First-principles data

At the DFT-LDA level, ZrSiC2 (No. 187) (remark: without LO-TO splitting) shows a top optical phonon of 806 cm⁻¹. According to GGA-PBEsol, InLiO (No. 123) (under biaxial strain of +1% in the (001) plane) has a strain normal to the (001) plane of -0.201 %. According to GGA-PBEsol, NiNaF3 (Pm-3m) (remark: doubtful) has an energy of formation of -1.98 eV per atom. According to GGA-PBEsol, AlB2-type yttrium diboride (under biaxial strain of +0.8% in the (0001) plane) (remark: without LO-TO splitting) has a top optical phonon of 603 cm⁻¹.